Relaxed structures from a DFT study of the reaction O-H* + POCl3 → O-POCl2* + HCl (first ligand exchange) on α-cristobalite SiO2(101) with 4.9 single silanols per nm²

They can include metastable forms, forms that only their symmetry keeps from distorting, and reference structures, such as a clean host or a free molecule. Many lattices were held, and may come from another functional. Learned potentials proposed many of the starting structures, and made any amorphous part.

A slab (3 Cl, 16 H, 65 O, 1 P and 32 Si atoms), relaxed in r2SCAN+rVV10 with the first 40 atoms held:
117
Lattice="12.8567 0 0 -2.0524 12.6918 0 0 0 25" pbc="T T F"
H 7.08 2.814 6
H 3.353 5.987 6
H -0.375 9.16 6
H 8.755 12.333 6
H 1.73 0.184 6.474
H 10.859 3.357 6.474
H 7.132 6.53 6.474
H 3.405 9.703 6.474
O 5.86 1.102 7.332
O 2.133 4.275 7.332
O 11.262 7.448 7.332
O 7.535 10.621 7.332
Si 6.589 2.542 7.355
Si 2.862 5.715 7.355
Si -0.866 8.888 7.355
Si 8.264 12.061 7.355
Si 2.254 0.294 7.843
O 9.266 0.518 7.774
Si 11.383 3.467 7.843
O 5.539 3.691 7.774
Si 7.656 6.64 7.843
O 1.812 6.864 7.774
Si 3.929 9.813 7.843
O 10.942 10.037 7.774
O 0 2.816 7.898
O 9.129 5.989 7.898
O 5.402 9.162 7.898
O 1.675 12.335 7.898
Si 5.232 0.017 8.345
O 2.383 1.84 8.29
Si 1.505 3.19 8.345
O 11.512 5.013 8.29
Si 10.634 6.363 8.345
O 7.785 8.186 8.29
Si 6.907 9.536 8.345
O 4.058 11.358 8.29
O 7.806 2.577 8.414
O 4.078 5.75 8.414
O 0.351 8.923 8.414
O 9.48 12.096 8.414
Si 9.109 1.72 8.851
O 10.408 2.679 8.867
Si 5.379 4.893 8.856
O 6.682 5.848 8.865
Si 1.651 8.065 8.856
O 2.954 9.021 8.865
Si 10.776 11.237 8.851
O -0.773 12.189 8.868
O 5.227 0.626 9.846
O 1.526 3.85 9.812
O 10.66 7.006 9.823
O 6.94 10.182 9.819
O 8.935 1.143 10.35
O 10.533 10.661 10.338
O 5.2 4.331 10.364
O 1.461 7.494 10.357
O 0.124 2.144 11.225
O 9.2 5.341 11.232
O 5.464 8.518 11.213
Si 4.604 0.413 11.322
Si 0.863 3.586 11.252
Si 9.985 6.759 11.259
Si 6.258 9.931 11.252
O 1.754 11.699 11.371
O -0.187 4.769 11.589
O 8.962 7.962 11.592
O 5.243 11.142 11.579
O 3.612 1.641 11.673
Si 9.427 1.359 11.878
Si 5.672 4.554 11.9
Si 1.925 7.698 11.898
Si 11.051 10.841 11.862
O -0.346 10.18 12.011
O 10.902 0.763 12.132
O 3.404 7.095 12.138
O 7.141 3.936 12.163
O 9.521 2.926 12.258
O 5.792 6.122 12.273
O 2.032 9.255 12.301
O -1.652 12.403 12.25
O 5.795 0.43 12.422
Si 12.459 1.108 12.369
O 2.033 3.65 12.362
Si 8.693 4.305 12.376
O 11.139 6.772 12.393
Si 4.946 7.495 12.366
O 7.411 9.945 12.387
Si 1.156 10.612 12.423
Si -0.4 5.896 12.736
Si 8.731 9.082 12.742
Si 5.069 12.251 12.749
O 8.382 0.571 12.826
Si 3.341 2.796 12.781
O 0.879 6.88 12.828
O 10.004 10.074 12.833
O 4.624 3.783 12.861
O -0.153 1.798 13.826
O 8.937 4.977 13.845
O 5.168 8.218 13.815
O 1.119 11.182 13.928
H 0.762 1.774 14.149
H 9.86 4.972 14.146
H 6.079 8.202 14.145
O 2.921 2.177 14.218
O -0.766 5.168 14.151
O 8.372 8.353 14.156
H 4.891 10.55 14.189
O 4.886 11.517 14.187
H -0.375 4.302 14.315
H 8.743 7.477 14.311
H 1.843 11.667 14.345
H 3.494 1.526 14.663
O 4.559 0.4 15.517
Cl 7.051 1.901 15.554
P 5.623 0.84 16.424
Cl 4.478 12.055 17.383
Cl 4.941 2.028 17.875

A slab (3 Cl, 16 H, 65 O, 1 P and 32 Si atoms), relaxed in r2SCAN+rVV10 with the first 40 atoms held:
117
Lattice="12.8567 0 0 -2.0524 12.6918 0 0 0 25" pbc="T T F"
H 7.08 2.814 6
H 3.353 5.987 6
H -0.375 9.16 6
H 8.755 12.333 6
H 1.73 0.184 6.474
H 10.859 3.357 6.474
H 7.132 6.53 6.474
H 3.405 9.703 6.474
O 5.86 1.102 7.332
O 2.133 4.275 7.332
O 11.262 7.448 7.332
O 7.535 10.621 7.332
Si 6.589 2.542 7.355
Si 2.862 5.715 7.355
Si -0.866 8.888 7.355
Si 8.264 12.061 7.355
Si 2.254 0.294 7.843
O 9.266 0.518 7.774
Si 11.383 3.467 7.843
O 5.539 3.691 7.774
Si 7.656 6.64 7.843
O 1.812 6.864 7.774
Si 3.929 9.813 7.843
O 10.942 10.037 7.774
O 0 2.816 7.898
O 9.129 5.989 7.898
O 5.402 9.162 7.898
O 1.675 12.335 7.898
Si 5.232 0.017 8.345
O 2.383 1.84 8.29
Si 1.505 3.19 8.345
O 11.512 5.013 8.29
Si 10.634 6.363 8.345
O 7.785 8.186 8.29
Si 6.907 9.536 8.345
O 4.058 11.358 8.29
O 7.806 2.577 8.414
O 4.078 5.75 8.414
O 0.351 8.923 8.414
O 9.48 12.096 8.414
Si 9.111 1.723 8.842
Si 10.774 11.236 8.848
O 10.409 2.68 8.867
Si 5.378 4.89 8.853
O 6.678 5.85 8.866
Si 1.652 8.064 8.86
O 2.954 9.023 8.866
O -0.773 12.185 8.869
O 5.234 0.642 9.832
O 1.555 3.843 9.819
O 10.677 7.011 9.82
O 6.88 10.191 9.83
O 8.954 1.131 10.339
O 5.21 4.285 10.344
O 10.499 10.648 10.324
O 1.491 7.483 10.36
O 0.235 2.099 11.233
O 9.248 5.32 11.215
Si 4.638 0.403 11.31
Si 0.939 3.556 11.278
Si 10.032 6.735 11.266
O 5.556 8.492 11.311
Si 6.319 9.916 11.316
O 1.883 11.649 11.393
O -0.13 4.713 11.638
O 9.005 7.923 11.628
O 3.614 1.585 11.691
Si 9.538 1.357 11.832
O -0.272 10.124 11.813
Si -1.737 10.789 11.812
O 5.286 11.076 11.798
Si 5.734 4.476 11.866
Si 1.978 7.666 11.9
O 10.998 0.725 12.043
O 7.211 3.856 12.079
O 3.461 7.053 12.12
O 9.634 2.917 12.213
O 5.86 6.044 12.226
O -1.564 12.342 12.22
O 5.89 0.51 12.345
Si 12.551 1.046 12.347
Si 8.75 4.263 12.342
O 2.087 9.219 12.314
O 2.109 3.619 12.393
O 11.199 6.736 12.384
Si 5.008 7.402 12.381
O 7.537 9.971 12.37
Si 1.18 10.56 12.384
Si 5.146 12.363 12.743
O 8.515 0.574 12.813
Si 3.406 2.746 12.811
O 4.711 3.705 12.849
Si -0.344 5.868 12.758
O 0.944 6.839 12.83
Si 8.82 9.069 12.759
O 10.132 10.008 12.835
O -0.11 1.694 13.825
O 8.945 4.913 13.823
O 5.211 7.994 13.892
O 0.949 11.143 13.856
H 0.781 1.63 14.199
H 9.852 4.888 14.165
O -0.726 5.19 14.19
H 6.123 8.122 14.196
O 8.411 8.391 14.182
O 3.045 2.119 14.257
O 4.881 11.893 14.325
H -0.251 4.394 14.449
H 8.844 7.566 14.428
H 1.639 11.549 14.408
H 3.632 1.456 14.663
H 3.923 8.575 14.972
O 4.712 0.05 15.288
Cl 6.955 1.835 15.444
P 4.122 12.685 15.43
Cl 2.94 9.006 15.714
Cl 4.734 11.857 17.116

A slab (3 Cl, 16 H, 65 O, 1 P and 32 Si atoms), relaxed in r2SCAN+rVV10 with the first 40 atoms held:
117
Lattice="12.8567 0 0 -2.0524 12.6918 0 0 0 25" pbc="T T F"
H 7.08 2.814 6
H 3.353 5.987 6
H -0.375 9.16 6
H 8.755 12.333 6
H 1.73 0.184 6.474
H 10.859 3.357 6.474
H 7.132 6.53 6.474
H 3.405 9.703 6.474
O 5.86 1.102 7.332
O 2.133 4.275 7.332
O 11.262 7.448 7.332
O 7.535 10.621 7.332
Si 6.589 2.542 7.355
Si 2.862 5.715 7.355
Si -0.866 8.888 7.355
Si 8.264 12.061 7.355
Si 2.254 0.295 7.843
O 9.267 0.518 7.774
Si 11.383 3.467 7.843
O 5.539 3.691 7.774
Si 7.656 6.64 7.843
O 1.812 6.864 7.774
Si 3.929 9.813 7.843
O 10.941 10.037 7.774
O 0 2.816 7.898
O 9.129 5.989 7.898
O 5.402 9.162 7.898
O 1.675 12.335 7.898
Si 5.232 0.017 8.345
O 2.383 1.84 8.29
Si 1.505 3.19 8.345
O 11.512 5.013 8.29
Si 10.634 6.363 8.345
O 7.785 8.186 8.29
Si 6.907 9.536 8.345
O 4.058 11.358 8.29
O 7.806 2.577 8.414
O 4.078 5.75 8.414
O 0.351 8.923 8.414
O 9.481 12.096 8.414
Si 9.109 1.72 8.85
O 10.408 2.678 8.866
Si 5.379 4.893 8.855
O 6.682 5.848 8.866
Si 1.651 8.066 8.855
O 2.955 9.021 8.866
Si 10.777 11.237 8.851
O -0.773 12.189 8.867
O 5.229 0.628 9.844
O 1.528 3.851 9.811
O 10.662 7.005 9.824
O 6.936 10.181 9.82
O 8.935 1.14 10.347
O 10.539 10.66 10.339
O 5.199 4.328 10.362
O 1.459 7.495 10.356
O 0.126 2.142 11.222
Si 0.863 3.585 11.25
O 9.197 5.341 11.234
O 5.466 8.513 11.216
Si 4.605 0.41 11.319
Si 9.986 6.758 11.261
Si 6.256 9.928 11.255
O 1.761 11.692 11.361
O -0.187 4.767 11.585
O 8.964 7.96 11.596
O 5.238 11.134 11.588
O 3.607 1.634 11.668
Si 9.427 1.356 11.875
Si 5.67 4.546 11.899
Si 1.925 7.696 11.896
Si 11.054 10.843 11.864
O -0.343 10.184 12.02
O 10.903 0.762 12.129
O 3.404 7.09 12.132
O 7.139 3.929 12.163
O 9.521 2.923 12.257
O 5.79 6.113 12.275
O 2.033 9.252 12.304
O -1.651 12.404 12.252
O 5.794 0.429 12.42
Si 12.459 1.109 12.366
O 2.033 3.649 12.36
Si 8.692 4.301 12.374
O 11.14 6.767 12.396
Si 4.945 7.487 12.366
O 7.411 9.944 12.387
Si 1.163 10.613 12.422
Si -0.398 5.891 12.736
Si 8.733 9.083 12.744
O 8.384 0.566 12.821
Si 3.338 2.788 12.777
O 0.88 6.877 12.828
O 10.005 10.075 12.834
Si 5.068 12.25 12.752
O 4.622 3.775 12.86
O -0.153 1.803 13.822
O 8.932 4.97 13.846
O 5.163 8.204 13.818
O 1.142 11.2 13.922
H 0.764 1.778 14.143
H 9.854 4.961 14.148
O -0.755 5.157 14.149
H 6.075 8.193 14.146
O 2.915 2.166 14.212
O 8.377 8.354 14.159
H 4.893 10.566 14.213
O 4.882 11.532 14.197
H -0.382 4.278 14.292
H 8.746 7.476 14.309
H 1.887 11.65 14.34
H 3.48 1.502 14.649
Cl 6.928 2.153 15.303
O 4.585 0.44 15.536
P 5.635 1.07 16.342
Cl 4.668 12.484 17.398
Cl 4.9 2.338 17.694

A slab (3 Cl, 16 H, 65 O, 1 P and 32 Si atoms), relaxed in r2SCAN+rVV10 with the first 40 atoms held:
117
Lattice="12.8567 0 0 -2.0524 12.6918 0 0 0 25" pbc="T T F"
H 7.08 2.814 6
H 3.353 5.987 6
H -0.375 9.16 6
H 8.755 12.333 6
H 1.73 0.184 6.474
H 10.859 3.357 6.474
H 7.132 6.53 6.474
H 3.405 9.703 6.474
O 5.86 1.102 7.332
O 2.133 4.275 7.332
O 11.262 7.448 7.332
O 7.535 10.621 7.332
Si 6.589 2.542 7.355
Si 2.862 5.715 7.355
Si -0.866 8.888 7.355
Si 8.264 12.061 7.355
Si 2.254 0.295 7.843
O 9.267 0.518 7.774
Si 11.383 3.467 7.843
O 5.539 3.691 7.774
Si 7.656 6.64 7.843
O 1.812 6.864 7.774
Si 3.929 9.813 7.843
O 10.941 10.037 7.774
O 0 2.816 7.898
O 9.129 5.989 7.898
O 5.402 9.162 7.898
O 1.675 12.335 7.898
Si 5.232 0.017 8.345
O 2.383 1.84 8.29
Si 1.505 3.19 8.345
O 11.512 5.013 8.29
Si 10.634 6.363 8.345
O 7.785 8.186 8.29
Si 6.907 9.536 8.345
O 4.058 11.358 8.29
O 7.806 2.577 8.414
O 4.078 5.75 8.414
O 0.351 8.923 8.414
O 9.481 12.096 8.414
Si 9.106 1.722 8.853
O 10.41 2.673 8.867
Si 5.374 4.892 8.85
O 6.681 5.842 8.867
Si 1.653 8.067 8.852
O 2.955 9.023 8.865
Si 10.78 11.237 8.854
O -0.773 12.192 8.866
O 5.273 0.654 9.825
O 1.509 3.821 9.832
O 10.679 6.984 9.832
O 6.94 10.173 9.825
O 5.125 4.323 10.341
O 10.578 10.656 10.35
O 8.905 1.169 10.359
O 1.473 7.504 10.354
O 9.205 5.301 11.21
O 5.516 8.458 11.217
O 1.743 11.664 11.201
Si 4.589 0.384 11.255
O 0.085 2.147 11.27
Si 0.863 3.572 11.289
Si 10.012 6.709 11.273
Si 6.278 9.888 11.263
O 3.569 1.586 11.592
O 8.988 7.919 11.595
O 5.236 11.075 11.605
O -0.153 4.771 11.654
Si 9.373 1.348 11.898
Si 5.641 4.492 11.865
Si 1.947 7.711 11.89
Si 11.054 10.851 11.887
O 7.115 3.856 12.002
O 10.845 0.736 12.13
O 3.42 7.1 12.132
O -0.323 10.249 12.114
Si 8.632 4.29 12.343
O 5.777 6.046 12.289
O 2.069 9.278 12.281
O -1.697 12.413 12.278
O 5.741 0.376 12.396
Si 12.393 1.108 12.393
O 9.464 2.899 12.356
O 2.044 3.576 12.395
O 11.149 6.708 12.419
Si 4.973 7.444 12.371
O 7.436 9.91 12.393
Si 1.218 10.645 12.355
Si 8.755 9.035 12.745
Si 5.013 12.205 12.743
O 8.328 0.522 12.822
Si 3.351 2.698 12.752
O 4.628 3.69 12.841
Si -0.349 5.904 12.807
O 0.89 6.942 12.83
O 10.016 10.046 12.837
O 8.767 5.079 13.758
O 5.213 8.161 13.82
O 1.421 11.38 13.802
O 12.555 1.76 13.871
H 3.232 1.004 14.203
H 0.596 1.945 14.177
O 3.047 1.952 14.167
H 8.731 7.385 14.247
H 6.123 8.114 14.151
O 8.412 8.294 14.155
H 2.313 11.317 14.174
O 4.705 11.488 14.175
O -0.436 5.273 14.288
H 4.982 10.567 14.263
H 11.823 4.54 14.476
H 9.195 4.589 14.487
Cl 7.393 2.304 15.523
O 10.042 3.487 15.56
Cl 10.034 0.577 15.67
P 9.294 2.355 16.113
Cl 9.204 2.382 18.103

A slab (3 Cl, 16 H, 65 O, 1 P and 32 Si atoms), relaxed in r2SCAN+rVV10 with the first 40 atoms held:
117
Lattice="12.8567 0 0 -2.0524 12.6918 0 0 0 25" pbc="T T F"
H 7.08 2.814 6
H 3.353 5.987 6
H -0.375 9.16 6
H 8.755 12.333 6
H 1.73 0.184 6.474
H 10.859 3.357 6.474
H 7.132 6.53 6.474
H 3.405 9.703 6.474
O 5.86 1.102 7.332
O 2.133 4.275 7.332
O 11.262 7.448 7.332
O 7.535 10.621 7.332
Si 6.589 2.542 7.355
Si 2.862 5.715 7.355
Si -0.866 8.888 7.355
Si 8.264 12.061 7.355
Si 2.254 0.295 7.843
O 9.267 0.518 7.774
Si 11.383 3.467 7.843
O 5.539 3.691 7.774
Si 7.656 6.64 7.843
O 1.812 6.864 7.774
Si 3.929 9.813 7.843
O 10.941 10.037 7.774
O 0 2.816 7.898
O 9.129 5.989 7.898
O 5.402 9.162 7.898
O 1.675 12.335 7.898
Si 5.232 0.017 8.345
O 2.383 1.84 8.29
Si 1.505 3.19 8.345
O 11.512 5.013 8.29
Si 10.634 6.363 8.345
O 7.785 8.186 8.29
Si 6.907 9.536 8.345
O 4.058 11.358 8.29
O 7.806 2.577 8.414
O 4.078 5.75 8.414
O 0.351 8.923 8.414
O 9.481 12.096 8.414
Si 5.378 4.894 8.849
Si 9.102 1.72 8.853
O 10.409 2.67 8.867
O 6.682 5.846 8.867
Si 1.653 8.067 8.853
O 2.956 9.022 8.865
Si 10.779 11.238 8.855
O -0.773 12.193 8.866
O 5.27 0.657 9.823
O 1.516 3.793 9.847
O 10.665 6.986 9.83
O 6.947 10.184 9.82
O 5.163 4.327 10.345
O 8.867 1.16 10.35
O 1.473 7.505 10.357
O 10.58 10.664 10.353
O 5.521 8.47 11.2
O 1.724 11.678 11.194
Si 4.579 0.393 11.25
O 0.036 2.174 11.311
Si 0.861 3.57 11.306
O 9.234 5.302 11.259
Si 10.012 6.725 11.278
Si 6.277 9.902 11.253
O 3.569 1.605 11.582
O -0.112 4.811 11.646
O 8.979 7.927 11.601
O 5.228 11.082 11.588
Si 9.349 1.322 11.887
Si 5.662 4.514 11.873
Si 1.96 7.726 11.887
Si 11.048 10.869 11.892
O 10.812 0.672 12.067
O 7.128 3.87 12.068
O 3.435 7.116 12.125
O -0.33 10.264 12.123
O 9.468 2.871 12.339
O 5.799 6.072 12.284
O 2.07 9.294 12.268
O -1.71 12.431 12.286
O 5.725 0.373 12.393
Si 12.332 1.103 12.397
O 2.018 3.526 12.442
Si 8.663 4.276 12.378
O 11.17 6.758 12.404
Si 4.987 7.464 12.362
O 7.429 9.924 12.388
Si 1.211 10.658 12.353
Si 8.748 9.052 12.744
Si 4.994 12.198 12.739
O 8.304 0.517 12.83
Si 3.375 2.702 12.762
O 4.614 3.74 12.829
Si -0.338 5.942 12.793
O 0.921 6.952 12.845
O 10.012 10.056 12.835
O 8.887 5.046 13.791
O 5.222 8.191 13.807
O 1.417 11.387 13.801
O 12.378 1.717 13.896
H 6.132 8.151 14.14
H 3.14 0.996 14.186
O 3.248 1.957 14.2
H 0.268 2.26 14.169
O 8.394 8.322 14.158
H 4.944 10.533 14.232
H 2.317 11.357 14.156
O 4.674 11.459 14.157
O -0.494 5.281 14.262
H 8.755 7.434 14.286
H 11.484 4.958 14.485
H 8.693 4.569 14.625
Cl 6.226 2.068 15.33
Cl 9.083 0.896 16.05
O 8.477 3.732 16.091
P 7.871 2.431 16.378
Cl 7.315 2.243 18.282

A slab (3 Cl, 16 H, 65 O, 1 P and 32 Si atoms), relaxed in r2SCAN+rVV10 with the first 40 atoms held:
117
Lattice="12.8567 0 0 -2.0524 12.6918 0 0 0 25" pbc="T T F"
H 7.08 2.814 6
H 3.353 5.987 6
H -0.375 9.16 6
H 8.755 12.333 6
H 1.73 0.184 6.474
H 10.859 3.357 6.474
H 7.132 6.53 6.474
H 3.405 9.703 6.474
O 5.86 1.102 7.332
O 2.133 4.275 7.332
O 11.262 7.448 7.332
O 7.535 10.621 7.332
Si 6.589 2.542 7.355
Si 2.862 5.715 7.355
Si -0.866 8.888 7.355
Si 8.264 12.061 7.355
Si 2.254 0.294 7.843
O 9.266 0.518 7.774
Si 11.383 3.467 7.843
O 5.539 3.691 7.774
Si 7.656 6.64 7.843
O 1.812 6.864 7.774
Si 3.929 9.813 7.843
O 10.942 10.037 7.774
O 0 2.816 7.898
O 9.129 5.989 7.898
O 5.402 9.162 7.898
O 1.675 12.335 7.898
Si 5.232 0.017 8.345
O 2.383 1.84 8.29
Si 1.505 3.19 8.345
O 11.512 5.013 8.29
Si 10.634 6.363 8.345
O 7.785 8.186 8.29
Si 6.907 9.536 8.345
O 4.058 11.358 8.29
O 7.806 2.577 8.414
O 4.078 5.75 8.414
O 0.351 8.923 8.414
O 9.48 12.096 8.414
Si 1.654 8.068 8.85
Si 9.106 1.72 8.855
O 10.409 2.673 8.868
Si 5.374 4.892 8.852
O 6.682 5.842 8.868
O 2.956 9.024 8.865
Si 10.78 11.237 8.853
O -0.775 12.193 8.867
O 5.272 0.659 9.823
O 1.501 3.826 9.83
O 10.672 6.973 9.839
O 6.946 10.179 9.822
O 5.126 4.328 10.345
O 10.582 10.648 10.346
O 8.911 1.159 10.36
O 1.479 7.503 10.35
O 5.525 8.465 11.213
O 1.723 11.688 11.197
Si 4.584 0.399 11.253
O 0.06 2.18 11.28
Si 0.85 3.598 11.288
O 9.193 5.319 11.255
Si 10.011 6.72 11.287
Si 6.28 9.899 11.258
O 3.574 1.609 11.59
O 8.995 7.942 11.599
O 5.235 11.084 11.592
O -0.148 4.81 11.653
Si 9.371 1.345 11.901
Si 5.64 4.499 11.87
Si 1.958 7.731 11.881
Si 11.059 10.859 11.88
O 7.109 3.856 12.01
O 10.843 0.733 12.149
O 3.428 7.114 12.132
O -0.322 10.253 12.122
O -1.686 12.428 12.242
O 9.468 2.898 12.34
O 5.783 6.055 12.289
O 2.086 9.301 12.253
Si 1.219 10.658 12.349
O 5.733 0.376 12.395
Si 12.392 1.114 12.388
O 2.035 3.598 12.389
Si 8.626 4.28 12.366
O 11.145 6.726 12.437
Si 4.981 7.455 12.368
O 7.435 9.93 12.391
Si 3.34 2.72 12.748
Si 8.757 9.06 12.745
Si 5.007 12.207 12.738
O 8.321 0.524 12.826
O 4.617 3.71 12.846
Si -0.338 5.938 12.815
O 0.895 6.982 12.826
O 10.017 10.073 12.839
O 8.746 5.013 13.811
O 5.221 8.178 13.815
O 1.431 11.377 13.803
O -0.269 1.733 13.88
H 0.64 1.941 14.14
H 6.13 8.133 14.148
H 3.249 1.042 14.222
O 3 1.973 14.156
O 8.408 8.328 14.159
H 4.961 10.54 14.226
H 2.328 11.32 14.161
O 4.706 11.471 14.162
O -0.388 5.317 14.297
H 8.759 7.436 14.282
H 9.239 4.533 14.499
H 11.789 4.681 14.561
O 10.469 3.657 15.48
Cl 9.979 0.789 15.608
P 10.567 2.508 16.384
Cl 12.394 2.21 17.097
Cl 9.43 2.729 18.009

A slab (3 Cl, 16 H, 65 O, 1 P and 32 Si atoms), relaxed in r2SCAN+rVV10 with the first 40 atoms held:
117
Lattice="12.8567 0 0 -2.0524 12.6918 0 0 0 25" pbc="T T F"
H 7.08 2.814 6
H 3.353 5.987 6
H -0.375 9.16 6
H 8.755 12.333 6
H 1.73 0.184 6.474
H 10.859 3.357 6.474
H 7.132 6.53 6.474
H 3.405 9.703 6.474
O 5.86 1.102 7.332
O 2.133 4.275 7.332
O 11.262 7.448 7.332
O 7.535 10.621 7.332
Si 6.589 2.542 7.355
Si 2.862 5.715 7.355
Si -0.866 8.888 7.355
Si 8.264 12.061 7.355
Si 2.254 0.295 7.843
O 9.267 0.518 7.774
Si 11.383 3.467 7.843
O 5.539 3.691 7.774
Si 7.656 6.64 7.843
O 1.812 6.864 7.774
Si 3.929 9.813 7.843
O 10.941 10.037 7.774
O 0 2.816 7.898
O 9.129 5.989 7.898
O 5.402 9.162 7.898
O 1.675 12.335 7.898
Si 5.232 0.017 8.345
O 2.383 1.84 8.29
Si 1.505 3.19 8.345
O 11.512 5.013 8.29
Si 10.634 6.363 8.345
O 7.785 8.186 8.29
Si 6.907 9.536 8.345
O 4.058 11.358 8.29
O 7.806 2.577 8.414
O 4.078 5.75 8.414
O 0.351 8.923 8.414
O 9.481 12.096 8.414
Si 9.102 1.719 8.844
Si 5.378 4.894 8.849
Si 1.654 8.067 8.85
O 10.408 2.671 8.869
O 6.682 5.847 8.866
O 2.955 9.024 8.865
Si 10.779 11.239 8.855
O -0.773 12.192 8.866
O 5.246 0.655 9.829
O 1.524 3.797 9.843
O 10.67 6.981 9.837
O 6.957 10.187 9.817
O 8.865 1.12 10.325
O 5.171 4.328 10.345
O 1.481 7.486 10.346
O 10.577 10.673 10.355
O 5.526 8.483 11.195
Si 4.594 0.416 11.284
O 0.08 2.159 11.311
Si 0.887 3.564 11.307
O 9.23 5.323 11.279
Si 10.029 6.731 11.294
Si 6.288 9.91 11.251
O 1.743 11.699 11.263
O 3.598 1.631 11.646
O -0.108 4.791 11.645
O 9.012 7.943 11.627
O 5.244 11.094 11.586
Si 9.386 1.3 11.84
Si 5.699 4.525 11.863
Si 1.981 7.713 11.87
Si 11.074 10.868 11.886
O 10.851 0.652 12.013
O 7.16 3.87 12.04
O 3.455 7.098 12.11
O -0.317 10.227 12.089
O 9.529 2.859 12.241
O 2.093 9.282 12.235
O 5.844 6.087 12.257
Si 5.003 7.462 12.348
O -1.658 12.427 12.29
O 5.772 0.399 12.396
Si 12.365 1.084 12.388
O 2.054 3.575 12.429
Si 8.698 4.24 12.364
O 11.187 6.748 12.423
O 7.44 9.934 12.388
Si 1.217 10.634 12.372
Si 5.031 12.212 12.738
O 8.358 0.52 12.821
Si 3.407 2.76 12.8
O 4.661 3.776 12.844
Si -0.322 5.928 12.784
O 0.94 6.94 12.83
Si 8.766 9.079 12.753
O 10.027 10.085 12.846
O 8.889 4.874 13.848
O 5.228 8.181 13.8
O 12.51 1.681 13.886
O 1.347 11.272 13.859
H 6.135 8.14 14.139
O -0.579 5.269 14.244
O 8.404 8.381 14.183
H 4.939 10.534 14.208
H 2.237 11.442 14.191
O 4.751 11.481 14.166
O 3.314 2.116 14.283
H 11.738 2.095 14.308
H 2.631 1.455 14.434
H 9.482 4.372 14.428
H 8.855 7.555 14.395
H 0.114 4.703 14.597
O 10.201 2.663 15.24
Cl 7.398 1.988 15.598
Cl 7.689 12.54 15.758
P 9.325 1.769 16.006
Cl 9.451 2.062 17.975

A slab (2 Cl, 15 H, 65 O, 1 P and 32 Si atoms), relaxed in r2SCAN+rVV10 with the first 40 atoms held:
115
Lattice="12.8567 0 0 -2.0524 12.6918 0 0 0 25" pbc="T T F"
H 7.08 2.814 6
H 3.353 5.987 6
H -0.375 9.16 6
H 8.755 12.333 6
H 1.73 0.184 6.474
H 10.859 3.357 6.474
H 7.132 6.53 6.474
H 3.405 9.703 6.474
O 5.86 1.102 7.332
O 2.133 4.275 7.332
O 11.262 7.448 7.332
O 7.535 10.621 7.332
Si 6.589 2.542 7.355
Si 2.862 5.715 7.355
Si -0.866 8.888 7.355
Si 8.264 12.061 7.355
Si 2.254 0.295 7.843
O 9.267 0.518 7.774
Si 11.383 3.467 7.843
O 5.539 3.691 7.774
Si 7.656 6.64 7.843
O 1.812 6.864 7.774
Si 3.929 9.813 7.843
O 10.941 10.037 7.774
O 0 2.816 7.898
O 9.129 5.989 7.898
O 5.402 9.162 7.898
O 1.675 12.335 7.898
Si 5.232 0.017 8.345
O 2.383 1.84 8.29
Si 1.505 3.19 8.345
O 11.512 5.013 8.29
Si 10.634 6.363 8.345
O 7.785 8.186 8.29
Si 6.907 9.536 8.345
O 4.058 11.358 8.29
O 7.806 2.577 8.414
O 4.078 5.75 8.414
O 0.351 8.923 8.414
O 9.481 12.096 8.414
Si 5.382 4.895 8.85
Si 10.774 11.238 8.844
Si 9.104 1.72 8.852
O 10.41 2.671 8.865
O 6.682 5.852 8.863
Si 1.651 8.065 8.852
O 2.952 9.024 8.868
O -0.771 12.185 8.871
O 5.224 0.625 9.847
O 1.538 3.796 9.84
O 10.685 7.014 9.818
O 6.949 10.184 9.819
O 8.89 1.153 10.347
O 5.212 4.327 10.348
O 10.525 10.639 10.323
O 1.458 7.499 10.356
O 9.294 5.273 11.195
O 5.467 8.511 11.186
Si 4.624 0.415 11.331
O 0.125 2.121 11.3
Si 0.913 3.537 11.305
Si 10.028 6.714 11.254
Si 6.274 9.915 11.254
O 1.744 11.698 11.336
O -0.117 4.743 11.631
O 8.966 7.88 11.599
O 5.266 11.119 11.606
O 3.625 1.619 11.715
Si 11.02 10.8 11.847
Si 9.418 1.324 11.869
Si 5.722 4.557 11.871
Si 1.951 7.669 11.889
O 10.888 0.677 12.015
O -0.357 10.151 11.995
O 7.192 3.934 12.097
O 3.432 7.079 12.104
O 5.849 6.128 12.237
O 9.561 2.881 12.286
Si 4.975 7.479 12.341
O 2.042 9.24 12.303
Si 1.155 10.573 12.312
O -1.666 12.346 12.274
O 5.807 0.381 12.424
Si 12.417 1.047 12.379
O 2.073 3.577 12.425
Si 8.744 4.271 12.354
O 11.19 6.753 12.381
O 7.43 9.879 12.386
Si 8.736 9.001 12.746
O 8.39 0.549 12.838
Si 3.432 2.785 12.844
O 4.673 3.818 12.833
Si -0.357 5.88 12.757
O 0.917 6.877 12.844
O 10.01 10 12.821
Si 5.084 12.221 12.788
O 8.963 5.006 13.796
O 5.161 8.197 13.795
O 1.256 11.217 13.842
O -0.26 1.676 13.862
H 9.857 4.937 14.164
O -0.726 5.192 14.187
H 8.677 7.343 14.242
H 6.054 8.17 14.168
O 8.419 8.271 14.165
H 4.873 10.531 14.229
O 4.913 11.494 14.221
O 3.358 2.223 14.343
H -0.269 4.376 14.422
H 0.263 1.135 14.476
H 2.712 1.545 14.602
O 1.752 0.106 15.112
P 0.47 11.547 15.13
Cl -0.683 9.963 15.491
Cl 1.865 11.529 16.536
